Calculated properties

bare Ru(0001), reaction Ru(dmbd)(CO)3 → C9H9O3Ru* + H* (by C-H scission; Ru(dmbd)(CO)3 = tricarbonyl(2,3-dimethylbutadiene)ruthenium) at a full inhibitor layer of butanal (bound by butanal → C4H7O* + ½ H2; 3.8 per nm²), less one molecule per cell,, 1.57 nm² cell; r²SCAN+rVV10 (remark: not checked against measurements); energy of the transition state with respect to the separated reactants: -0.01 eV; activation barrier relative to the adsorbed state: 1.20 eV; transition-state destabilization by the inhibitor (positive if raised), inhibited minus uninhibited surface at their respective best sites: 3.84 eV; ΔE_rxn (separated reactants → adsorbed products): -0.75 eV
amorphous SiO2 with 4.1×10¹⁴ OH/cm², reaction O-H* + Hf(NMe2)4 → O-Hf(NMe2)3* + HNMe2 (Hf(NMe2)4 = tetrakis(dimethylamido)hafnium) at a full inhibitor layer of acetic acid (bound by AcOH + OH* → C2H3O2* + H2O; 3.4 per nm²), 1.45 nm² supercell; ωB97M-V//r²SCAN+rVV10 (remark: not checked against measurements; from a constrained structure, not a true saddle; one patch of a glass that a learned potential made; the slab has a lower form); energy of the transition state with respect to the separated reactants: -0.01 eV; activation barrier relative to the adsorbed state: 1.17 eV
clean (110) surface of tungsten, reaction HfCp(NMe2)3 → C11H22HfN3* + H* (by C-H scission; HfCp(NMe2)3 = (cyclopentadienyl)tris(dimethylamido)hafnium) at a full inhibitor layer of 1-hexyne (bound by BuCCH → C6H9* + ½ H2; 5.4 per nm²), less one molecule per cell,, 1.48 nm² supercell; r²SCAN+rVV10 (remark: not checked against measurements; an unconfirmed saddle); energy of the transition state with respect to the separated reactants: 1.79 eV; activation barrier relative to the adsorbed state: 2.45 eV; transition-state destabilization by the inhibitor (positive if raised), inhibited minus uninhibited surface at their respective best sites: 5.00 eV
amorphous Al2O3 with 7.2×10¹⁴ OH/cm², reaction Mo(CO)6 → Mo(CO)5* + CO at a full inhibitor layer of pyridine (bound by pyridine → pyridine*; 0.9 per nm²), 1.11 nm² supercell; r²SCAN+rVV10 (remark: not checked against measurements; one patch of a glass that a learned potential made; the slab has a lower form); energy of the transition state with respect to the separated reactants: 0.17 eV; activation barrier relative to the adsorbed state: 1.06 eV; ΔE_rxn (separated reactants → adsorbed products): -0.42 eV; reaction energy between isolated reactants and isolated products: -0.07 eV
a-Si3N4 with an areal density of 4.3 per nm² for NH2 and 4.3 per nm² for NH, reaction N-H* + Ru(EtCp)(dmpd) → N-Ru(dmpd)* + EtCpH (Ru(EtCp)(dmpd) = (2,4-dimethylpentadienyl)(ethylcyclopentadienyl)ruthenium) at a full inhibitor layer of acetylacetone (enol) (bound by Hacac + NH2* → C5H7O2* + NH3; 3.4 per nm²), 1.16 nm² supercell; HSE06-D3(BJ)//r²SCAN+rVV10 (remark: not checked against measurements; from a constrained structure, not a true saddle; its edge-sharing tetrahedra may be unusually reactive; one patch of a glass that a learned potential made; the slab has a lower form); energy of the transition state with respect to the separated reactants: 9.28 eV; activation barrier relative to the adsorbed state: 10.03 eV; transition-state destabilization by the inhibitor (positive if raised), inhibited minus uninhibited surface at their respective best sites: 8.09 eV
amorphous HfO2 with 6.7 OH per nm², reaction O-H* + MoCl5 → O-MoCl4* + HCl at a full inhibitor layer of (dimethylamino)trimethylsilane (bound by SiMe3(NMe2) + H* → SiC3H9* + C2H7N; 2.5 per nm²), less one molecule per cell,, 1.19 nm² cell; optB88-vdW//r²SCAN+rVV10 (remark: not checked against measurements; from a constrained structure, not a true saddle; one patch of a glass that a learned potential made; the true top may be higher); energy of the transition state with respect to the separated reactants: -0.25 eV; activation barrier relative to the adsorbed state: 1.84 eV; transition-state destabilization by the inhibitor (positive if raised), inhibited minus uninhibited surface at their respective best sites: 1.63 eV
clean (111) surface of copper, reaction [C6H13S]* + Ru(EtCp)2 → EtCp* + [C6H13S]Ru(EtCp) (Ru(EtCp)2 = bis(ethylcyclopentadienyl)ruthenium) at a full inhibitor layer of hexanethiol (bound by HexSH → C6H13S* + ½ H2; 6.1 per nm²), 1.48 nm² supercell; rev-vdW-DF2//r²SCAN+rVV10 (remark: not checked against measurements; a structure isn't fully relaxed; an inhibitor lifts off the surface, over an unknown barrier; from a constrained structure, not a true saddle; its electronic state is in doubt); energy of the transition state with respect to the separated reactants: 6.36 eV; activation barrier relative to the adsorbed state: 6.74 eV